formula & case & method & remark & result \\
\hline
NH adlayer on the Al-terminated Al$_3$Ta(110) surface & lateral cell area: 1.4 nm² & rev-vdW-DF2 & not checked against measurements & mean formation energy per adsorbate at 0.7 per nm², against NH$_3$(g) and H$_2$(g) -0.91 eV; mean formation energy per adsorbate at 2.2 per nm², against NH$_3$(g) and H$_2$(g) -0.91 eV; mean formation energy per adsorbate at 4.3 per nm², against NH$_3$(g) and H$_2$(g) -0.81 eV \\
S-doped stepped Rh(211) (one dopant atom on the Rh site 4.5 Å below the surface) & - & RPBE on rescaled rev-vdW-DF2 geometries & the same calculation in rev-vdW-DF2 missed its lab check on pure metals; run without spin, though it may be magnetic & reaction energy for substituting S for Rh, consuming H$_2$S(g) and releasing H$_2$(g) and Rh(s) 1.60 eV \\
silyl-transfer reaction WOCl$_4$ + SiHCl$_3$ → WO(SiCl$_3$)Cl$_3$ + HCl in the gas phase & - & ωB97X-D3(BJ) & - & W-Si distance (new bond, first product) 2.57 angstrom; Mayer's bond order for the new tungsten-silicon bond in the first-listed product 0.83; W Hirshfeld charge (first product) 0.58 e; length of the new hydrogen–chlorine bond in the second reaction product 1.28 angstrom; H–Cl Mayer bond order in the second product (new bond) 0.99 \\
gaseous GeCl3(NC4H8) & name: trichloro(pyrrolidino)germane & binary-encounter-Bethe (BEB) theory on Hartree-Fock orbitals with an ωB97M-V threshold & not checked against measurements & total electron ionization cross section at 10 eV 0.134 Å²; total electron ionization cross section at 12 eV 0.427 Å²; total electron ionization cross section at 15 eV 2.24 Å²; total electron ionization cross section at 20 eV 7.38 Å²; total electron ionization cross section at 30 eV 15.0 Å²; total electron ionization cross section at 50 eV 21.5 Å² \\
cubic perovskite CsAuCl$_3$ & - & r²SCAN & without dispersion, so weakly bound layers or chains may lie too far apart & lattice constant a 5.143 angstrom \\
a free-standing (111) film of 2 cation layers cut from cubic (Fm-3m) ZrO2 & bare, held to its symmetry & PBEsol on r²SCAN+rVV10 geometries & not checked against measurements & bulk energy difference ΔE, parent phase minus monoclinic (P21/c) phase 143.3 meV per cation \\
gas-phase ligand exchange Al(CH3CH(CH3)O)(CH3)2 + SiH2Cl2 → Al(CH3)2Cl + SiH2ClOCH(CH3)2 & - & PW6B95-D3(BJ)//ωB97X-D3(BJ) & not checked against measurements & heat of reaction ΔH at 298 K -44.3 kJ/mol \\
aqueous conversion of [Ta(C2H4NO2)(OH)4] (distorted octahedral, singlet, ligand bound by 1 O on N and 1 carbonyl O, protonated at amide N) to [Ta(C2H4NO2)(OH)4(H2O)] (pentagonal bipyramidal, singlet, ligand bound by 1 O on N and 1 carbonyl O, protonated at amide N) & balanced by liquid water; ligand, in any protonation state: acetohydroxamate & PBE0-D3(BJ)/SMD//B3LYP-D4 with no outer waters & not checked against measurements & standard free energy change ΔG° at 25 °C 28.2 kJ/mol \\